Calculated properties

crystal	functional	remark	result
the reaction cyclo[C(CH3)(CHC(CH3)(O))OSi]* → SiOC(CH3)(CHC(CH3)(O))* on Rh(100)	harmonic transition-state theory on optB88-vdW//rev-vdW-DF2	the same calculation in rev-vdW-DF2 missed its lab check on barriers; further bonds break past the saddle	log10(k_f/s⁻¹) at 200 °C -0.5; log10(k_f/s⁻¹) at 300 °C 1.9; log10(k_f/s⁻¹) at 400 °C 3.6; decadic logarithm of the backward rate coefficient in s⁻¹ at 300 °C 5.7
reaction Sc(cyclo[C(CH2)CHCHCHCH])(MeCp)2* → Sc(MeCp)2* + cyclo[C(CH2)CHCHCHCH]* on Al/Sc-terminated Al3Sc(111)	harmonic transition-state theory on rev-vdW-DF2	this method missed its lab check on barriers; a bond is so stretched that an adsorbate may be little more than its pieces; an adsorbate's ring lies on the surface, and has nearly left its metal; the surface itself rearranges	log10(k_f/s⁻¹) at 200 °C 9.3; log10(k_f/s⁻¹) at 300 °C 9.9; log10(k_f/s⁻¹) at 400 °C 10.4